{"formula": "Ca2ErTaO6", "sg": "Pc, No. 7", "xc": "hybrid DFT (HSE06)", "remark": "4f moments left out", "magnetic moment [μB per atom]": 0.00}
{"formula": "Sc6Hf4C8Sb", "sg": "P2/m, No. 10", "xc": "DFT (r2SCAN)", "shear modulus of elasticity [GPa]": 70, "E [GPa]": 177}
{"formula": "SrLaSnSbO7", "sg": "Imma, No. 74", "xc": "DFT (r2SCAN)", "calculated density [g/cc]": 6.34, "energy relative to competing phases [meV atom⁻¹]": -13, "E_coh [eV/atom]": 5.44}
{"formula": "Ti4WN5", "sg": "I4/m, No. 87", "case": "neutral nitrogen vacancy (VN)", "xc": "DFT (r2SCAN)", "total magnetic moment change ΔM upon vacancy formation [Bohr magnetons]": 0.00}